Computed values

a free-standing (101) slab of tetragonal (P42/nmc) ZrO2 with 6 cation layers (planes indexed in a 3.6 Å × 3.6 Å × 5.2 Å cell, no surface passivation, 1 substitutional Mg (Zr site, top cation layer) and 1 vacant O site per 45 Å² cell) was studied in one-shot HSE06 on r2SCAN+rVV10 orbitals and geometries (remark: not checked against measurements), where its ΔE_sol for host + rock-salt MgO → Mg-doped host + monoclinic ZrO2 equals 0.024 eV per Mg.